Zn6TiO8 [Fm-3m], uniaxial strain ∥ [111]: -1.5% | DFT (r2SCAN) | V/N: 10.3 Å³/atom